Calculated properties

Na8 O3 Se1 (Pm-3m) by PET-OMAD-S (machine-learned potential) (remark: doubtful: the cell and its end members may not have kept one structure) -> enthalpy of mixing ΔH_mix from the Fm-3m end members Na2O and Na2Se 91.64 meV atom⁻¹